DFT results

Formula & Space group & Case & expt. & Method & Remark & Result \\
\hline
Al3InGa2Se4S2 & Cm, monoclinic & - & - & PBE+D3(BJ) & doubtful & electron effective mass 0.46 m0 \\
Sn3SiGe & Pm, monoclinic & - & - & GGA-PBE & doubtful: it includes the strain energy of another functional's geometry & mixing energy relative to Sn3Ge2 and Sn3Si2 in the Cm structure 1.881 meV atom⁻¹ \\
MgSnAs2 & R3m & (11-20) surface, 4.3 Å film & - & BLYP & - & theoretical smallest direct gap 1.286 eV \\
ScIn2AlN4 & C2/m, monoclinic & neutral N interstitial, 32-atom cell & - & GGA-PBE & - & net magnetic moment of the simulation cell (spin only) 1 μB; largest single-site spin moment (m_max) 0.311 μB \\
zinc-blende GaSb & F-43m & - & - & r²SCAN & - & cell volume per atom 28.8 Å³ per atom \\
SiGe5N8 & R-3m, rhombohedral & - & - & GGA-PBE & - & directional harmonic mean hole mass ⟨1/mh*⟩⁻¹ 0.781 m0; maximum phonon frequency at Γ (simulation cell) 822.0 1/cm; mixing energy relative to Si3N4 and Ge3N4 in the Fd-3m structure 2.157 meV atom⁻¹ \\
Ta2PdS6 & - & W on the Ta site in a sheet, 25% W & - & GGA-PBEsol & - & work function φ 5.26 eV \\
Mg2CdZnO4 & P4mm, tetragonal & (110) surface, 8.8 Å film & - & GGA-PBE & doubtful: it includes the strain energy of another functional's geometry & E_surf 0.58 J/m^2 \\
Tl2Ga2TeSe3 & Fmm2 & - & - & GGA-PBEsol & doubtful: the gap is so narrow that the bands may be inverted & directional harmonic mean hole mass ⟨1/mh*⟩⁻¹ 0.403 m0 \\
GeSi3O8 & Cmmm, orthorhombic & F on the O site (site 3 of 3), 1 in 32 & - & r²SCAN+D3(BJ)-ATM & - & theoretical max. energy gap near EF 4.025 eV; theoretical E_gap (HOMO-LUMO) 0.000 eV \\
Sn4SiGe3 & P3m1 & - & - & SCAN & - & DOS near EF (about ±0.4 eV) 0.120 states/eV per atom \\
ZnPS3 & C2/m, monoclinic & free-standing 2D crystal, 1 layer & - & PBEsol+D3(BJ) & - & ionization potential 6.02 eV \\
CuSnO2 & P4mm, tetragonal & free-standing 2D crystal, 2 layers & - & DFT-LDA & doubtful & work function φ 5.58 eV \\
KH2OBrCl2 & Pc, monoclinic & - & - & MACE-MPA-0 (machine-learned potential) & doubtful & maximum phonon frequency at Γ (simulation cell) 3442 1/cm \\
L10 MnGa & P4/mmm & (110) surface, 3.8 Å film & - & DFT-LDA & - & net spin moment 1.65 μB per atom \\
ilmenite lithium niobate & - & (10-11) surface, 17.3 Å film & - & rev-vdW-DF2 & doubtful: it includes the strain energy of another functional's geometry & E_surf 0.94 J/m^2 \\
Sc2AlGaO6 & R3 & - & - & WC & doubtful & directional harmonic mean hole mass ⟨1/mh*⟩⁻¹ 1.293 m0 \\
HfTi3O8 & C222 & neutral Ti interstitial, 36-atom cell & - & HSE03 & - & theoretical max. energy gap near EF 3.431 eV; theoretical E_gap (HOMO-LUMO) 0.338 eV \\
SrAl2Si2 & P-3m1, trigonal & (11-20) surface, 6.3 Å film & - & r²SCAN & doubtful: the gap is so narrow that the bands may be crossed or inverted & theoretical smallest direct gap 0.254 eV \\
LiCl & - & (110) film, about 7 Å thick & - & HSE06@PBE & - & theoretical smallest direct gap 6.391 eV \\
SnSi2Ge3 & P3m1, trigonal & - & - & optB88-vdW & - & DOS near EF (about ±0.4 eV) 0.083 states/eV per atom \\
ZrWC2 & P-6m2, hexagonal & (11-20) surface, 6.1 Å film & - & GGA-PBEsol & - & work function φ 3.50 eV \\
T2-MgAl2C2 & - & Sn on the Al site, 1 in 12 & - & GGA-PBE & doubtful: it includes the strain energy of another functional's geometry & energy of substitution 4.09 eV \\
LiCa2Tl & Fm-3m, cubic & Ge on the Tl site, 1 in 8 & - & r²SCAN & - & DOS near EF (about ±0.4 eV) 0.412 states/eV per atom \\
Al2GaP2As & Imm2, orthorhombic & (010) surface, 5.9 Å film & - & GGA-PBE & - & E_surf 0.95 J/m^2 \\
In2Ga3Sb5 & Imm2, orthorhombic & (100) surface, 4.4 Å film & - & WC & - & electron affinity χ 3.67 eV \\
nickel subsulfide & - & (10-11)-cut slab, about 8 Å thick, with V for the outermost Ni & - & GGA-PBEsol & - & DOS near EF (about ±0.2 eV) 0.846 states/eV per atom; electron spin polarization in an energy window around EF 48.41 %; largest single-site spin moment (m_max) 2.027 μB \\
GaAl4As5 & I-4 & (100) surface, 18.0 Å film & - & GGA-PBEsol & - & ionization potential 4.99 eV \\
Si2GeN4 & P21/m & neutral Si vacancy (site 1 of 2), 28-atom cell & - & GGA-PBEsol & - & average outward displacement of the defect's nearest neighbors 0.091 Å; maximum host-atom displacement 0.179 Å \\
silicon carbide & Ama2, orthorhombic & (100) surface, 8.6 Å film & SiC (α (hexagonal), P63mc): electron affinity = 3.3 eV & r²SCAN & - & electron affinity χ 5.11 eV \\
Hf2TiSnS8 & Cm & - & - & PBE+D3(BJ) & - & average interlayer spacing 5.725 Å \\
zinc-blende SiGe & F-43m, cubic & (110) surface, 5.9 Å film, hydrogen-capped & - & GGA-PBEsol & - & ionization potential 4.67 eV \\